First-principles data

With r²SCAN, we obtain for the neutral germanium vacancy in orthorhombic TiGeO₄ [#65] (periodic cell with 24 atoms) a total spin moment ms of the cell of 4 Bohr magnetons and a maximum site-projected spin moment of 0.885 Bohr magnetons.
With WC, we obtain for a carbon-for-nitrogen substitution (next to 3 La and 3 Y) in trigonal LaY₂N₃ [#164] (1/12 substitution) a total spin moment ms of the cell of 0.972 Bohr magnetons and a maximum site-projected spin moment of 0.542 Bohr magnetons.
With optB86b-vdW, we obtain for a phosphorus-for-sulfur substitution (site 5 of 5) in triclinic ordered SnS₁.₂₅Se₀.₇₅ [#1] (1/10 substitution) a total spin moment ms of the cell of 1 Bohr magnetons and a maximum site-projected spin moment of 0.199 Bohr magnetons.
With r²SCAN, we obtain for a neutral fluorine interstitial in rutile germanium oxide [#136] (periodic cell with 24 atoms) a total spin moment ms of the cell of 1 Bohr magnetons and a maximum site-projected spin moment of 0.624 Bohr magnetons.
With r²SCAN, we obtain for Y substituting for Hf in HfSiC2 [R3m] (under +2.25% of biaxial strain in the (0001) plane (on the ordered crystal's own axes), 1 in 7) (remark: doubtful) a total spin moment ms of the cell of 0.999 Bohr magnetons.
Calculations on the neutral nitrogen vacancy (site 2 of 2) in hexagonal boron nitride [#187] (periodic cell with 48 atoms) with mBJ (remark: doubtful) yield a total spin moment ms of the cell of 1 Bohr magnetons and a maximum site-projected spin moment of 0.096 Bohr magnetons.
With GGA-PBE, we obtain for a tin-for-boron substitution in tetragonal B₂S₂Te [#109] (1/12 substitution) (remark: doubtful: the moment doesn't fit the electron count, so bands are partly filled on this k-mesh) a total spin moment ms of the cell of 0.868 Bohr magnetons and a maximum site-projected spin moment of 0.149 Bohr magnetons.
Calculations on a bismuth-for-germanium substitution in orthorhombic ordered Ge₀.₅Si₀.₅O₂ [#20] (1/4 substitution) with GGA-PBE yield a total spin moment ms of the cell of 1 Bohr magnetons and a maximum site-projected spin moment of 0.284 Bohr magnetons.
Calculations on a carbon-for-nitrogen substitution (site 1 of 2) in β-trisilicon tetranitride (1/16 substitution) with WC yield a total spin moment ms of the cell of 1 Bohr magnetons and a maximum site-projected spin moment of 0.238 Bohr magnetons.
Calculations on a tantalum-for-tungsten substitution in tetragonal ordered W₀.₅Mo₀.₅O₃ [#103] (1/4 substitution) with GGA-PBE (remark: doubtful) yield a total spin moment ms of the cell of 0.347 Bohr magnetons and a maximum site-projected spin moment of 0.062 Bohr magnetons.
With PBE+D3(BJ), we obtain for the neutral molybdenum vacancy in trigonal ordered W₀.₅Mo₀.₅Se₂ [#164] (periodic cell with 36 atoms) (remark: doubtful) a total spin moment ms of the cell of 0.214 Bohr magnetons and a maximum site-projected spin moment of 0.024 Bohr magnetons.
Calculations on a neutral Ge vacancy (site 6 of 11) in Ge11Si [P3m1] (48-atom cell) with PBE0 (remark: doubtful) yield a total spin moment ms of the cell of 0.001 Bohr magnetons.
Calculations on a lead-for-gallium substitution (next to 1 Al and 3 Se) in a sheet of Al₄Ga₂Te₃Se₃ (25% Pb-doped) with LDA (remark: doubtful) yield a total spin moment ms of the cell of 0.000 Bohr magnetons and a maximum site-projected spin moment of 0.000 Bohr magnetons.
Calculations on a germanium-for-indium substitution in trigonal Sc₂InN₃ [#164] (biaxially strained by +3% in the (0001) plane ({111} in cubic notation), substituted fraction 1/4) with r²SCAN (remark: doubtful: the cell isn't fully relaxed) yield a total spin moment ms of the cell of 0.616 Bohr magnetons and a maximum site-projected spin moment of 0.117 Bohr magnetons.
Calculations on a neutral Ca vacancy in CaF2 [Fm-3m] (24-atom cell) with revPBE yield a total spin moment ms of the cell of 2 Bohr magnetons and a maximum site-projected spin moment of 0.186 Bohr magnetons.
Calculations on the neutral palladium vacancy in tetragonal potassium palladium(II) chloride [#123] (biaxially strained by +0.75% in the (001) plane, cell of 28 atoms) with LDA (remark: doubtful: the moment doesn't fit the electron count, so bands are partly filled on this k-mesh) yield a total spin moment ms of the cell of 1.02 Bohr magnetons and a maximum site-projected spin moment of 0.187 Bohr magnetons.
Calculations on a nitrogen-for-oxygen substitution (next to 3 Hf) in orthorhombic ordered Hf₀.₅Ti₀.₅O₂ [#51] (12.5% N-doped) with PBEsol+U yield a total spin moment ms of the cell of 1 Bohr magnetons and a maximum site-projected spin moment of 0.387 Bohr magnetons.
With PBE+D3, we obtain for the neutral germanium vacancy in monoclinic GeSi₂O₆ [#5] (periodic cell with 36 atoms) a total spin moment ms of the cell of 3.999 Bohr magnetons and a maximum site-projected spin moment of 0.738 Bohr magnetons.
With PBEsol+D3(BJ), we obtain for an antimony-for-germanium substitution in hexagonal ordered Ge₁.₅Si₁.₅N₄ [#174] (16.7% Sb-doped) (remark: doubtful) a total spin moment ms of the cell of 0.327 Bohr magnetons and a maximum site-projected spin moment of 0.057 Bohr magnetons.
Calculations on a neutral vanadium-on-antimony antisite defect in rhombohedral SbVC₂ [#160] (periodic cell with 28 atoms) with GGA-PBE yield a total spin moment ms of the cell of 1.941 Bohr magnetons and a maximum site-projected spin moment of 0.534 Bohr magnetons.
With vdW-DF-cx, we obtain for a neutral H interstitial in NaS [P31m] (36-atom cell) (remark: doubtful) a total spin moment ms of the cell of 0.087 Bohr magnetons and a maximum site-projected spin moment of 0.023 Bohr magnetons.
Calculations on an arsenic-for-sulfur substitution (site 2 of 4) in trigonal ordered Mg₀.₂₅Zn₀.₇₅S [#156] (6.25% As-doped) with revPBE+D3(BJ) (remark: doubtful: the moment doesn't fit the electron count, so bands are partly filled on this k-mesh) yield a total spin moment ms of the cell of 0.567 Bohr magnetons and a maximum site-projected spin moment of 0.131 Bohr magnetons.
Calculations on a neutral Zr vacancy in HfZrO4 [P-4m2] (24-atom cell) with GGA-PBE yield a total spin moment ms of the cell of 4 Bohr magnetons and a maximum site-projected spin moment of 0.574 Bohr magnetons.
Calculations on the neutral silicon vacancy (next to 2 Ge and 2 Si) in orthorhombic ordered Si₀.₅Ge₀.₅ [#26] (periodic cell with 24 atoms) with GGA-PBE yield a total spin moment ms of the cell of 0.091 Bohr magnetons and a maximum site-projected spin moment of 0.009 Bohr magnetons.
Calculations on a neutral mercury self-interstitial in trigonal HgZnSeTe [#156] (periodic cell with 36 atoms) with r²SCAN (remark: doubtful) yield a total spin moment ms of the cell of 0.249 Bohr magnetons and a maximum site-projected spin moment of 0.065 Bohr magnetons.
Calculations on a carbon-for-nitrogen substitution (site 6 of 6) in trigonal Al₅GaN₆ [#156] (1/24 substitution) with GGA-PBEsol (remark: doubtful: the moment doesn't fit the electron count, so bands are partly filled on this k-mesh) yield a total spin moment ms of the cell of 0.750 Bohr magnetons and a maximum site-projected spin moment of 0.265 Bohr magnetons.
Calculations on a germanium-for-arsenic substitution in hexagonal K₅AuAs₂ [#194] (1/8 substitution) with GGA-PBEsol (remark: doubtful: the moment doesn't fit the electron count, so bands are partly filled on this k-mesh) yield a total spin moment ms of the cell of 0.600 Bohr magnetons and a maximum site-projected spin moment of 0.089 Bohr magnetons.
Calculations on a neutral gallium-on-arsenic antisite defect in tetragonal Ga₂NAs [#115] (periodic cell with 32 atoms) with PBE+D3(BJ) (remark: doubtful: the moment doesn't fit the electron count, so bands are partly filled on this k-mesh) yield a total spin moment ms of the cell of 0.649 Bohr magnetons and a maximum site-projected spin moment of 0.192 Bohr magnetons.
With AM05+U, we obtain for a tin-for-indium substitution in rhombohedral YInAlGaO₆ [#146] (1/4 substitution) (remark: doubtful) a total spin moment ms of the cell of 0.924 Bohr magnetons.
With GGA-PBE, we obtain for the neutral indium vacancy (4-fold site) in monoclinic BaSrIn₂O₅ [#9] (periodic cell with 36 atoms) (remark: doubtful: the moment doesn't fit the electron count, so bands are partly filled on this k-mesh) a total spin moment ms of the cell of 2.778 Bohr magnetons and a maximum site-projected spin moment of 0.714 Bohr magnetons.
With PBE+D3(BJ), we obtain for Se substituting for I in SbSI [Pnma] (1 in 8) a total spin moment ms of the cell of 0.964 Bohr magnetons and a maximum site-projected spin moment of 0.294 Bohr magnetons.
Calculations on the neutral zirconium vacancy in rhombohedral Li₂ZrTeO₆ [#146] (periodic cell with 40 atoms) with GGA-PBE yield a total spin moment ms of the cell of 4 Bohr magnetons and a maximum site-projected spin moment of 0.531 Bohr magnetons.